First-principles data

fluorite-type SrCl2 (space group Fm-3m), Se substituting for Cl, 25% Se by rSCAN → total magnetic moment per cell 1 Bohr magnetons, highest spin magnetic moment among all atomic sites 0.343 Bohr magnetons